First-principles data

We ran r2SCAN+rVV10 on tetragonal BiOBr and found that its hole effective mass in the heaviest direction is 4.26 m_0, its energy separation to the next band at the valence band maximum is 0.43 eV, its minimum energy separation to the next conduction band for states near the CBM is 0.44 eV, its smallest separation ΔE_min to the next band for near-edge hole states is 0.08 eV, its average effective mass of the heavier carrier is 1.18 m_0 and its electron–hole mass asymmetry (larger mean mass divided by smaller) is 3.24. We ran DFT (r2SCAN) on LiTaS3 in R3c and found that its hole effective mass in the heaviest direction is 2.43 m_0, its energy separation to the next band at the valence band maximum is 0.00 eV, its minimum energy separation to the next conduction band for states near the CBM is 0.00 eV, its smallest separation ΔE_min to the next band for near-edge hole states is 0.00 eV, its abs(Ec↑ − Ec↓) is 0.00 eV and its magnitude of the exchange splitting of the valence band edge is 0.00 eV. We ran r2SCAN+rVV10 on CsH in Pm-3m and found that its hole effective mass in the heaviest direction is 0.54 m_0, its energy separation to the next band at the valence band maximum is 3.00 eV, its minimum energy separation to the next conduction band for states near the CBM is 0.00 eV, its smallest separation ΔE_min to the next band for near-edge hole states is 3.00 eV, its average effective mass of the heavier carrier is 0.54 m_0 and its electron–hole mass asymmetry (larger mean mass divided by smaller) is 1.01. We ran r2SCAN+rVV10 on Cd5In2Te8 in I-4m2 and found that its hole effective mass in the heaviest direction is 0.67 m_0, its energy separation to the next band at the valence band maximum is 0.07 eV, its minimum energy separation to the next conduction band for states near the CBM is 0.12 eV, its smallest separation ΔE_min to the next band for near-edge hole states is 0.00 eV, its abs(Ec↑ − Ec↓) is 0.00 eV and its magnitude of the exchange splitting of the valence band edge is 0.00 eV. We ran DFT (r2SCAN) on Li5ReO6 in C2/m and found that its hole effective mass in the heaviest direction is 3.99 m_0, its energy separation to the next band at the valence band maximum is 0.19 eV, its minimum energy separation to the next conduction band for states near the CBM is 0.25 eV, its smallest separation ΔE_min to the next band for near-edge hole states is 0.02 eV, its abs(Ec↑ − Ec↓) is 0.00 eV and its magnitude of the exchange splitting of the valence band edge is 0.00 eV. We ran DFT (r2SCAN) on Ba2ZnTeO6 in Fm-3m and found that its hole effective mass in the heaviest direction is 2.21 m_0, its energy separation to the next band at the valence band maximum is 0.00 eV, its min[E_CB2(k) − E_CB1(k)] for k near the CBM is 4.15 eV, its smallest separation ΔE_min to the next band for near-edge hole states is 0.00 eV, its abs(Ec↑ − Ec↓) is 0.00 eV and its magnitude of the exchange splitting of the valence band edge is 0.00 eV. When YOI in P4/nmm is calculated with r2SCAN+rVV10, the hole effective mass in the heaviest direction is 2.90 m_0, the energy separation to the next band at the valence band maximum is 0.30 eV, the minimum energy separation to the next conduction band for states near the CBM is 0.00 eV, the smallest separation ΔE_min to the next band for near-edge hole states is 0.00 eV, the abs(Ec↑ − Ec↓) is 0.00 eV and the magnitude of the exchange splitting of the valence band edge is 0.00 eV. We ran DFT (r2SCAN) on zinc-blende CoO in F-43m and found that its hole effective mass in the heaviest direction is 3.32 m_0, its energy separation to the next band at the valence band maximum is 0.25 eV, its minimum energy separation to the next conduction band for states near the CBM is 0.54 eV and its smallest separation ΔE_min to the next band for near-edge hole states is 0.12 eV.